Computed values

Formula; Space group; Functional; Result
Li2HgSiSe4; I-42m, no. 121; r2SCAN+rVV10; "density 4.92 g/cm³; energy above competing phases -11 meV/atom; cohesive energy 3.27 eV/atom"
LaTi7Ta8C16(01-3) surface; P-1, no. 2; PBEsol; surface energy 1.4 J/m²
Cd2BeO3(310) surface; Cmc21, no. 36; r²SCAN; surface energy 0.9 J/m²
srilankite ZrTi2O6; -; the study of doping limits (r2SCAN, against HSE06's band edges); "p-type doping limit above the valence-band top 1.61 eV; n-type doping limit below the conduction-band bottom 0.05 eV"